[HSE06-D3//r²SCAN+rVV10] RuO4 adsorbed at the fluorinated (10-10) face of wurtzite ZnO, 11.9 F per square nanometre, associative (non-dissociative) adsorption at 0.75 nm⁻² (remark: not checked against measurements; the surface is metastable, as it has a lower form): adsorption energy (negative if bound) = -0.32 eV
[r²SCAN+rVV10] a-Si3N4 with 4.3 NH2 sites/nm² and 4.3 NH sites/nm², band of the N-H stretch of hydrogen-bonded NH bonded to two Si (2 modes per cell), 1.2 nm² supercell (remark: not checked against measurements; one small patch, and a learned potential made the glass): IR band intensity per simulation cell (electric field along the surface normal) = 44 km/mol